PBE0-D3(BJ)//ωB97X-D3(BJ) predicts that the gas-phase ligand exchange Ir(acac)(cod) + AlI3 → Ir(cod)I + Al(acac)I2 (acac: acetylacetonate, cod: 1,5-cyclooctadiene) (remark: not checked against measurements) has a H(TS) − ΣH(isolated starting reactants) at 298 K for step 1 of 2 on the singlet path of -75.0 kJ/mol.